DFT results

[r²SCAN] CsGaAs [P-6m2]: calculated bandgap energy = 0.00 eV
[r²SCAN] caesium pentafluorotellurate(IV) (CsTeF5) [No. 1]: volume per atom = 19.6 Å³ per atom
[Boltzmann equation in r2SCAN] zinc(II) bromide (ZnBr2) [No. 152], temperature: 300: r2SCAN direction-averaged lattice thermal conductivity κL at 300 K = 0.37 W/mK
[r2SCAN+rVV10] NaCl-type manganese monotelluride: net magnetic moment μ = 0.00 Bohr magnetons per atom
[GW (G₀W₀@r2SCAN)] Li4Sc2Si2O9 [No. 1]: calculated bandgap energy = 7.62 eV
[r2SCAN+rVV10] AuSiP [R3m]: volumetric mass density = 7.07 g/cm³, signed distance to the hull of all other phases (positive above) = -92 meV per atom, cohesion energy = 4.27 eV atom⁻¹
[HSE06, of the electrons alone, at long wavelengths] Ca3PbF8 [No. 221]: birefringence = 0.000, real part of the refractive index = 1.533
[r²SCAN] Sn3SeS2 [No. 36]: formation energy per atom = -0.47 eV atom⁻¹
[a learned potential, harmonic, on a structure that the potential relaxed and DFT didn't] Pt5GaAs [No. 123]: lowest zone-center optical phonon frequency (MLIP, imaginary shown as negative) = 69 cm⁻¹, ML-potential frequency of the top Gamma-point phonon excluding the LO shift = 253 cm⁻¹, lowest phonon frequency at cell-doubling wavevectors from a machine-learning potential (negative if imaginary) = -36 cm⁻¹, MLIP minimum phonon frequency ω_min (negative if imaginary, otherwise 0) = -36 cm⁻¹, phonon ω_max (MLIP) = 265 cm⁻¹
[r2SCAN+rVV10] MgGa2Br8 [No. 164]: volumetric mass density = 4.20 g/cm³, signed distance to the hull of all other phases (positive above) = 32 meV per atom, cohesion energy = 2.90 eV atom⁻¹
[DD-r2SCANH with spin-orbit coupling] calcium tellurite (CaTeO3) [No. 14]: calculated bandgap energy = 5.41 eV
[r2SCAN+rVV10] BaThTe4 [P-1]: net magnetic moment μ = 0.00 Bohr magnetons per atom
[r²SCAN] rutile vanadium(IV) oxide [No. 136]: formation energy per atom = -2.62 eV atom⁻¹ [experimental value: formation enthalpy = -713 kJ/mol (tetragonal)]
[r²SCAN] Bi12PoO20 [No. 197]: volume per atom = 16.7 Å³ per atom
[r²SCAN] Tm2Cd2Zn15 [R-3m]: volumetric mass density = 8.47 g/cm³, signed distance to the hull of all other phases (positive above) = 14 meV per atom, density of states at the Fermi level = 0.22 per eV per atom
[r2SCAN with independent particles and HSE06's gap, where absorption reaches 1 per μm] Ba3Ti3O6(BO3)2 [P31m] (remark: by direct transitions alone, 0.45 eV above the indirect gap): threshold energy hν for an absorption coefficient of 1 per micron = 4.60 eV
[r²SCAN] MgTiPd2 [Fm-3m]: calculated bandgap energy = 0.00 eV
[HSE06] LiSb3O4I2 [No. 1]: calculated smallest direct gap = 3.00 eV
[HSE06] Al4Te3SBr4 [No. 1]: calculated bandgap energy = 4.04 eV
[r2SCAN+rVV10] Cs2KSc3Hf2S10 [Cm]: static dielectric constant κ = 14.1
[r2SCAN+D4] 3R-MoS2 [R3m]: volumetric mass density = 4.89 g/cm³, signed distance to the hull of all other phases (positive above) = -256 meV per atom [experimental value: density = 5.0098 g/cm³ (3R, single crystal)]
[r²SCAN] Lu2Fe2Ga [No. 71]: net magnetic moment μ = 0.00 Bohr magnetons per atom
[HSE06] metaboric acid (HBO2) [No. 166]: net magnetic moment μ = 0.00 Bohr magnetons per atom
[r2SCAN+rVV10, from the optical spectrum] Na8Ni3Ga4 [No. 129]: ħω_p (Drude) = 5.03 eV